First-principles data

Formula	Space group	Functional	Remark	Mixing energy relative to CuAlTe₂ and CuGaTe₂ in the I4̄2d structure [meV/atom]
GaAlCu₂Te₄	I4̄	HSE06	doubtful: it includes the strain energy of another functional's geometry	0.580